Cu3Nb2N3S in Cmcm was studied in r2SCAN+rVV10, where its E<sub>f</sub> equals -0.5 eV/atom. Au2Ga2SiO4 in P1 was studied in r2SCAN, where its E<sub>f</sub> equals -1.7 eV/atom.